Within r²SCAN, ordered CaCu2Te1.5Se0.5 (Cm) is found to have a mean distance from the Te site to its 4 nearest neighbours of 2.645 Å.
Cu3AsTe2Se2 (C2) was studied in r²SCAN, where its mean distance from the Te site to its 4 nearest neighbours equals 2.579 Å.